Within r2SCAN meta-GGA, tetragonal BaAl4Sb2O12 [I4/m] is found to have an incompressibility of 164 GPa.